Computed values

The (1 0 0) surface plane of Mo3Ta4 (C2/m) (10.1 Å film) was studied in PBEsol, where its surface energy σ equals 3.17 J/m2.
Within DD-RSH-CAM, neutral V(Cs) in cubic CdCl3Cs (35-atom cell) (remark: doubtful) is found to have a net spin magnetisation per cell of 0.250 μ_B and a largest atomic spin magnetic moment of 0.014 μ_B.
Within PET-OMat-S (machine-learned potential), Pd(In) in roquesite (CuInS2) (1 in 8) is found to have a ΔE_sub of 1.55 eV.
Neutral V(As) (3-fold site) in As2Se3 (C2/m) (30-atom cell, As-rich) was studied in PBEsol+D3(BJ) (remark: doubtful: it includes the strain energy of another functional's geometry), where its formation energy equals 2.49 eV.
Bi(Se) in ordered WS0.5Se0.5Te (P3m1) (1 in 4) was studied in SOGGA11 (remark: doubtful: it includes the strain energy of another functional's geometry), where its ΔE_sub equals 2.06 eV.
Within HSE06, the (1 1 1) surface plane of B6Tb (Pm-3m) (7.1 Å film) (remark: doubtful: the cells may be in different spin or electronic states, so their differences needn't come from the stated change) is found to have a density of electronic states g(E) within roughly 0.2 eV on either side of the Fermi level of 0.065 states/eV per atom, a near-EF spin polarization of -5.14 % and a largest atomic spin magnetic moment of 6.020 μ_B.
Within SOGGA, Lu(Ba) in Ba2N2Ru (I4/mmm) (1 in 10) is found to have a ΔE_sub of -0.72 eV.
Within PBEsol, a (100)-oriented film of RhSiTi (about 12 Å thick, with Hf for the outermost Ti) is found to have a density of electronic states g(E) within roughly 0.2 eV on either side of the Fermi level of 0.699 states/eV per atom.
Mo2SeTe3 (C2/m) was studied in rMS-RPBEl, where its orientationally averaged effective hole mass (harmonic average) equals 2.368 m_0.
Within rVV10, a nanosheet of I4MoOTl (C2) (1 layer) (remark: not the ground state) is found to have a heat of formation of -0.92 eV atom⁻¹.
Within r2SCAN, P(O) (next to 1 Hf, 2 La and 1 Sr) in HfLa2O6Sr (R3) (1 in 18) is found to have a ΔE_sub of 6.41 eV.
Within TASK, the (001) surface of MoSi2 (Pnma) (12.5 Å film) is found to have a density of electronic states g(E) within roughly 0.2 eV on either side of the Fermi level of 0.153 states/eV per atom.
Within HSE06, W(Nb) (site 3 of 3) in N3Nb4Ti2 (Cm) (1 in 12) is found to have a density of electronic states g(E) within roughly 0.4 eV on either side of the Fermi level of 0.287 states/eV per atom.
Sr2Au2Sn (C2/m) was studied in SCAN+rVV10, where its calculated bandgap equals 0.00 eV.
Within r2SCAN, Mn3PtS8 (R-3m) is found to have a calculated bandgap of 0.36 eV.
Al(Ge) (5-fold site) in Ge3LaNi (I4mm) (1 in 15) was studied in LDA, where its density of electronic states g(E) within roughly 0.4 eV on either side of the Fermi level equals 0.302 states/eV per atom.